Crystal & Space group & Method & Result \\
\hline
As$_3$Ga$_5$Te$_3$ & Pc & HSE & calculated minimum direct band gap 0.41 eV \\
Rb$_2$Te$_5$ & C2/m & HSEsol & calculated minimum direct band gap 1.10 eV; calculated band gap in the presence of spin-orbit coupling 0.76 eV; D$_{calc}$ 5.02 g/cm^3; formation energy with respect to competing phases -12 meV atom⁻¹ \\